DFT results

r2SCANh gives triclinic Ag$_4$ScIr$_3$(SO$_4$)$_8$ (space group P-1, triclinic) (no spin) a heat of formation of -1.31 eV per atom.